DFT results

* C4H14MnN8O6 in P-1: r2SCAN+rVV10 formation energy -0.54 eV per atom
* CaSc2Se4 in P2/m: r2SCAN+rVV10 formation energy -2.07 eV per atom
* La2Si2O7 in P21/c: r2SCAN formation energy -3.43 eV per atom
* BiInS3 in P21/m: r2SCAN+rVV10 formation energy -0.59 eV per atom
* BaAgF6 in R-3m: r2SCAN formation energy -2.24 eV per atom
* CsZn2HP2O8 in Cmce: r2SCAN formation energy -2.15 eV per atom
* SrIn in Fdd2: r2SCAN formation energy -0.56 eV per atom
* MnTh2N3 in Immm: r2SCAN formation energy -1.56 eV per atom